According to PET-MAD-S 1.6 (machine-learned potential), HfVAl2 (I4/mmm, #139) has a cell volume per atom of 16.5 Å3/atom.
At the AM05 level, K2PdF3Br (Amm2, #38) shows a cell volume per atom of 20.8 Å3/atom.
According to HISS, LiLu2RuO6 (P2_1/c, #14) (-1.6% [010] uniaxial strain) has a cell volume per atom of 10.8 Å3/atom.
According to DFT-PBEsol, Mg3Sc6HfTi2 (Cmmm) (remark: doubtful: it relaxed to a cell whose proportions differ from the given one's by over 8%) has a cell volume per atom of 21.7 Å3/atom.